- pseudomorphic niobium on palladium (110): PBEsol (remark: the same calculation in r2SCAN+rVV10 missed its lab check on wetting) layer 1 addition energy per atom, relative to the equilibrium bulk metal (negative: wets) -0.17 eV, formation energy per atom of monolayer 2 relative to the unstrained bulk metal 0.08 eV, formation energy per atom of monolayer 3 relative to the unstrained bulk metal 0.15 eV, Δγ for the first monolayer, bulk-metal reference -0.26 J/m^2, E_buried − E_overlayer per film atom, for the first monolayer under the top substrate layer -1.09 eV
- single Cl-for-O substitution in amorphous-phase In₂O₃: r2SCAN (remark: a learned potential made the glass; not checked against measurements; the sites that gave a value needn't be typical) SD over sites of the energy of incorporation from ½Cl₂ into an existing oxygen vacancy (charge 0 before, +1 after, Fermi level at the conduction band edge) 0.36 eV, SD over sites of the energy of incorporation from ½Cl₂ into an existing oxygen vacancy (charge +2 before, +1 after, Fermi level at the conduction band edge) 0.26 eV
- β-Si3N4(0001) with 6.0 NH2 and 6.0 NH per nm², reaction N-Hf(NEtMe)3* + NH3 → N-Hf(NH2)(NEtMe)2* + HNEtMe (co-reactant's ligand exchange; following N-H* + Hf(NEtMe)4 → N-Hf(NEtMe)3* + HNEtMe; the grafted Hf is bonded to one NH and one NH2 of the surface), 1.50 nm² cell: transition-state theory on HSE06-D3(BJ)//r2SCAN+rVV10 (remark: r2SCAN+rVV10 missed its lab check on barriers) log rate (base 10, s⁻¹ per free site) with the gas at 1 Torr as the initial state, at 100 °C -1.1, log rate (base 10, s⁻¹ per free site) with the gas at 1 Torr as the initial state, at 200 °C -0.3, log rate (base 10, s⁻¹ per free site) with the gas at 1 Torr as the initial state, at 300 °C 0.2, log rate (base 10, s⁻¹ per free site) with the gas at 1 Torr as the initial state, at 400 °C 0.5, log10(k/s⁻¹) from the adsorbed state at 100 °C 1.2, log10(k/s⁻¹) from the adsorbed state at 200 °C 3.7
- the gas-phase dissociative electron attachment e⁻ + (SiMe2OMe)2O → CH3OSi(CH3)OSi(CH3)2OCH3⁻ + CH3, parent molecule: 1,3-dimethoxytetramethyldisiloxane: B2GP-PLYP-D3(BJ)//ωB97X-D3(BJ) (remark: not checked against measurements) thermodynamic energy threshold E_thr at 0 K 2.80 eV
- wurtzite AlN alloyed with Ga at 33.3% of the cation sites, stress-free, one quasi-random Al32Ga16N48 cell: LDA stiffened longitudinal acoustic velocity along c 9.72 km/s
- Hf₀.₅Zr₀.₅O₂, antipolar o-phase (Pbca), Al on 6.25% of cation sites, 1.56% of O sites vacant for charge compensation and another 1.56% of O sites vacant without compensation, stress-free, one quasi-random Hf15Zr15Al2O62 cell: r2SCAN (remark: not checked against measurements) theoretical E_gap (counting any defect levels) 1.67 eV
- PF₃(ads) layer on MoSi₂(110) (tetragonal phase, Mo/Si-term.), 1.25 nm² cell: harmonic free energies on RPBE//rev-vdW-DF2 (remark: not checked against measurements; rough, and ignores reactions) equilibrium adsorbate coverage at 200 °C, p(PF₃) = 10 Pa 0.0 per nm², equilibrium adsorbate coverage at 300 °C, p(PF₃) = 10 Pa 0.0 per nm², equilibrium adsorbate coverage at 400 °C, p(PF₃) = 10 Pa 0.0 per nm²
- isolated neutral V–Cr atom pair, lowest electronic state found, classical scattering by the repulsive part of the potential, by centre-of-mass energy: scalar-relativistic LDA (remark: not checked against measurements) MTCS at 100 eV 2.71 Å², MTCS at 300 eV 1.74 Å², MTCS at 1000 eV 0.980 Å², MTCS at 3000 eV 0.487 Å²
- gas-phase reaction [InMe2(SH)]2 → 2 InMe2(SH): a collision-limit estimate on r2SCAN-D4//PBE0-D3(BJ) (remark: not checked against measurements) upper-bound log10 k(p→∞) at 200 °C, with k in s⁻¹ 4.7, upper-bound log10 k(p→∞) at 300 °C, with k in s⁻¹ 7.5, upper-bound log10 k(p→∞) at 400 °C, with k in s⁻¹ 9.4
- gas-phase dissociation AlH2(NEt2)⁺ → AlH(NEt2) + H⁺: ωB97M-V//ωB97X-D3(BJ) (remark: not checked against measurements) energy of dissociation at 0 K 9.27 eV
- amorphous InGaZnO4, O atom (neighbours Zn at 2.02 Å (which has 4 O), In at 2.13 Å (5 O), In at 2.14 Å (6 O), In at 2.27 Å (6 O)), defect-free, quenched sample 2: r2SCAN (remark: not checked against measurements; a learned potential made the glass) O 1s BE shift (initial state only) vs. mean O BE of the defect-free film 0.25 eV
- AlAs, vacant As site (Va_{As}), in its lowest form at each charge: DD-r2SCAN (remark: not checked against measurements) defect relaxation volume in charge state +3 at EF = E_VBM 18.5 Å3, V_rel (q = +3, EF = CBM) 9.8 Å3, sensitivity of the defect formation energy to biaxial tensile strain in the (001) plane, charge state +3, electron chemical potential at the VBM -95 meV/%, formation energy change per unit tensile strain under [110] uniaxial stress, q = +3, EF at the valence band maximum -47 meV/%
- isolated neutral Ar–Ge atom pair, lowest electronic state found, head-on collision, by centre-of-mass energy: scalar-relativistic MP2 (remark: not checked against measurements) classical turning point at 1000 eV 0.519 Å
- ion-pair production in the gas phase (e + Se(SiH₃)Cl → Se(SiH₃)⁺ + Cl⁻ + e): B2GP-PLYP-D3(BJ)//ωB97X-D3(BJ) (remark: not checked against measurements) thermodynamic energy threshold E_thr at 0 K 8.00 eV
- amorphous HfO₂ with 6.7 OH/nm², reaction O-H* + HfCp(NMe2)3 → O-Hf(C5H5)(NMe2)2* + HNMe2 (HfCp(NMe2)3 = (cyclopentadienyl)tris(dimethylamido)hafnium) at a full inhibitor layer of butanoic acid (bound by nPrCOOH + OH* → C4H7O2* + H2O; 5.0 per nm²), 1.19 nm² cell, gas at 10 Pa: transition-state theory on r2SCAN+rVV10 (remark: not checked against measurements; from a constrained structure, not a true saddle; one patch of a glass that a learned potential made; with estimated vibrations) log10 of the first-order pre-exponential factor for reaction of the adsorbed species in s⁻¹ at 250 °C 8.1, log10 of the first-order rate constant for reaction of the adsorbed species, in s⁻¹, at 250 °C -73.7
- organosilica glass (SiCOH) with equimolar CH3 and Si (model composition Si₂₂C₂₂O₃₃H₆₆), reaction Si-O + H2O → Si-OH + H-O of one molecule with one Si-O bond, at one 1.62 Å bond picked as typical, with the attacked Si bonded to 3 O and 1 C, and the leaving O to 2 Si at an angle of 168° to the bond, in the product: r2SCAN+rVV10 (remark: the glass is a bond-switching model) internuclear distance r between the attacked silicon and the leaving oxygen 3.69 Å, distance from the molecule-derived O to the attacked Si site 1.65 Å, distance between the O of the molecule and the transferred H 1.76 Å, O(leaving)–H(transferred) distance 0.98 Å
- c-BN, Ru substitutional on B (Ru_{B}), charge +1, no free-carrier scattering, 1e20 defects/cm³: HSE06 (partly with r2SCAN force constants) + T-matrix and Boltzmann transport (remark: the same calculation in r2SCAN missed its lab check on dopants that give free carriers; from a small supercell, whose images affect the defect strongly) κ_lat at 300 K with the defects modeled as pure mass disorder 355 W/(m K)
- w-AlN with 6.25% Si and 2.08% compensating vacancies on the cation sublattice, (0001) film at +3% biaxial strain, one quasi-random Al44Si3N48 cell: PBEsol (remark: the same calculation in r2SCAN+rVV10 missed its lab check) ε∞,⊥ 4.66, electronic dielectric constant along [0001] 4.83
- the Σ3 (22-1)/(001)[1-10] asymmetric tilt grain boundary in rock-salt TiN: PBEsol + Landauer transport (remark: the same calculation in r2SCAN missed its lab check on pure metals' clean boundaries) specific resistance 1.58 fΩ m², 1 − T̄ for electrons incident from the (221̄) grain (T̄ = mean transmission probability) 68.1 %, 1 − T̄ for electrons incident from the (001) grain (T̄ = mean transmission probability) 62.9 %, Landauer G/A 0.4156 ×10¹⁵ S/m²
- wurtzite AlN (space group P63mc), Bi on Al's site: r2SCAN unpaired-spin count for q = +2 0.0, unpaired-spin count for q = +1 1, unpaired-spin count for q = 0 0.0, unpaired-spin count for q = -1 1, unpaired-spin count for q = -2 0.0, Bi site-projected magnetic moment inside the PAW augmentation sphere, defect charge +1 0.06 μB
- aqueous-phase scission of the indium–phosphorus bond in InCl₂(H₂O)-PH₂ (a molecular model for InP) by HF, 3 further explicit waters, etchant at 1 mol/L, a path on which the metal first binds the new group: B3LYP-D4/C-PCM (remark: this method missed its lab check; the metal has fewer neighbors than in many solids, so may react far more easily than its film; the metal may hold too few waters; ωB97M-V's barriers on metals are below measured ones) rise in G at 25 °C evaluated between the same two points as the ωB97M-V barrier 51.2 kJ mol⁻¹
- gaseous ScI2: PBE0-D3(BJ) r(Sc-I) between the central atom and the ligand 2.669 Å, intrinsic atomic orbital (IAO) charge of the central Sc atom 0.95 e, QTAIM charge on the central Sc 1.41 e
- amorphous SiO₂ with Si-bound CH₃ groups at an areal density of 4.1 nm⁻², reaction HfCp(NMe2)3 → Hf(C5H5)(NMe2)2* + NMe2* (opening one of the surface's Si-O bonds; HfCp(NMe2)3 = (cyclopentadienyl)tris(dimethylamido)hafnium), 1.45 nm² cell, gas at 10 Pa: transition-state theory on optB88-vdW//r2SCAN+rVV10 (remark: r2SCAN+rVV10 missed its lab check on sticking probabilities; an unconfirmed saddle; may include the release of crowding strain; one patch of a glass that a learned potential made; the product can fall back, so it assumes a further step that takes 1 s; the slab may have a lower form; with estimated vibrations) log10 of net reaction events per site per second at 150 °C, disregarding competing reactions -9.2, log10 of net reaction events per site per second at 250 °C, disregarding competing reactions -10.5, log10 of net reaction events per site per second at 350 °C, disregarding competing reactions -11.3, log10 of net reaction events per site per second at 450 °C, disregarding competing reactions -11.9
- 4H-SiC(0001), with one OH on each top Si atom, 0.98 nm² cell: r2SCAN+rVV10 (remark: on the hexagonally stacked one of this polytype's two terraces) HOMO level of the slab's upper half relative to vacuum -6.00 eV, conduction band edge of the slab's upper half on the absolute (vacuum) scale -2.99 eV
- Au on Ti's site in amorphous Ti42Si8N50, mean over sites: RPBE on r2SCAN geometries (remark: not checked against measurements; a learned potential made the glass; some hops differ from the host atom's; some hops don't start from their lowest state; sites were chosen for an easy hop of the host's atom) solute–vacancy binding energy for an adjacent Ti vacancy (positive = attraction) 0.29 eV
- gaseous niobium pentachloride (NbCl5), Cl atom (bonded to Nb; Cl-Nb 2.27 Å; one of 3 alike), isolated molecule: RPBE ΔSCF on r2SCAN+rVV10 geometries (remark: its lab check passed, but lacked some of these elements) chlorine 2p3/2 ionisation energy referred to the vacuum level and calibrated against one measured line 205.97 eV, Cl 2p3/2 XPS chemical shift referenced to the Cl atom bonded to H in the free HCl molecule -1.41 eV
- Rh(Me-amd)(CO)₂/Zn(C₂H₅)₂ process for thermal Rh ALD on Rh(111), doses: 10 Pa for 2 s then 100 Pa for 10 s, with 5 s purges, Me-amd: N,N'-dimethylacetamidinate: a mean-field microkinetic model on r2SCAN+rVV10//rev-vdW-DF2 (worse than guessing on published processes) (remark: this model missed its lab check; the model has no sink for the precursor's carbon, so any that stays limits growth; the slab's lower magnetic state isn't used; unlimited, CVD-like growth from an endless supply of gas, off the film's composition, with solid C favoured; the co-reactant alone keeps depositing its own metal; the outcome rests on a by-product's vapour pressure, which is very unsure) net Rh growth per cycle at 300 °C 0.44 atoms/nm², net Rh growth per cycle at 400 °C 12 atoms/nm²
- polar orthorhombic (Pca21) ZrO2 with uncompensated vacancies on 4.69% of the O sites, stress-free, Zr32O61 cell: r2SCAN+rVV10 (remark: not checked against measurements) tr(ε^S)/3 (static, relative) 25.0, mean high-frequency relative permittivity 5.75, long-axis (a) static dielectric constant, strain-clamped 22.0, κ along b (static, fixed strain) 26.5, static dielectric constant along the polar c axis at fixed strain 26.4
- the gas-phase reaction [GeBr2]2 → 2 GeBr2: r2SCAN-D4//PBE0-D3(BJ) (remark: not checked against measurements) ΔH_diss(298 K) 81.0 kJ mol⁻¹
- wurtzite Al₀.₇₅Sc₀.₂₅N alloyed with Y at 16.7% of the cation sites, (0001) film at -2% biaxial strain, one quasi-random Al28Sc12Y8N48 cell, lowest unconstrained path found for polarization reversal in 48 formula units: PBEsol (remark: not checked against measurements) polarisation switching barrier 46.9 meV per formula unit
- amorphous oxide of Ga and Zn in the atomic ratio 1:5, O atom (bonded to 1 Ga and 3 Zn; to 1 Ga and 2 Zn without the defect; 3.54 Å from the defect) at interstitial H (charge -1; as a hydroxyl; nearest metals Ga at 2.4 Å, Zn at 2.5 Å, Zn at 2.5 Å, Zn at 2.6 Å and Zn at 3.0 Å): r2SCAN (remark: such values missed their lab check; a learned potential made the glass; it may ionize in a larger cell; metals trap two of the electrons, and in HSE06 such forms are almost never as stable as charge +1; includes a lasting rearrangement of the glass) NQCC C_Q for ¹⁷O 1.77 MHz, EFG asymmetry parameter η 0.50
- gas-phase reaction Ni(MeCp)2 + HF → Ni(MeCp)F + MeCpH: CCSD(T)//PBE0-D3(BJ) (remark: not checked against measurements; the program warned about an electronic state) ΔrH(298 K) 91.7 kJ mol⁻¹